Calculated properties

| Crystal | Symmetry | Functional | Result |
|---|---|---|---|
| Nb$_{8}$Sn$_{2}$Ge | C2/m | DFT (r2SCAN) | resistivity × MFP, worst axis 31.4 ×10⁻¹⁶ Ω m² |
| Pd$_{2}$Au$_{5}$In$_{4}$ | P2/m | DFT (r2SCAN) | resistivity × MFP, worst axis 20.1 ×10⁻¹⁶ Ω m² |
| Ag$_{2}$ZnIn | P4mm | DFT (r2SCAN) | resistivity × MFP, worst axis 11.5 ×10⁻¹⁶ Ω m² |
| Ba$_{2}$SrAg$_{3}$Bi$_{4}$ | P$\bar{4}$m2 | r2SCAN+rVV10 | resistivity × MFP, worst axis 649 ×10⁻¹⁶ Ω m² |
| PuCoSn | P-62m | DFT (r2SCAN) | resistivity × MFP, worst axis 35.3 ×10⁻¹⁶ Ω m²; degree of transport spin polarisation -55 % |
| Ca3Ag8Ga3 | Immm | DFT (r2SCAN) | resistivity × MFP, worst axis 19.7 ×10⁻¹⁶ Ω m² |
| Au$_{2}$GeBi | R$\bar{3}$m | DFT (r2SCAN) | resistivity × MFP, worst axis 10.4 ×10⁻¹⁶ Ω m² |
| La$_{6}$CoIrSn$_{2}$ | C2/m | DFT (r2SCAN) | resistivity × MFP, worst axis 37.2 ×10⁻¹⁶ Ω m² |